Computed values

Compound, Symmetry, Functional, Bulk modulus [GPa]
TlHgInBrCl5, "P1, #1", r²SCAN, 17
Ga3AlP2NAs, "Pm, #6", r²SCAN, 96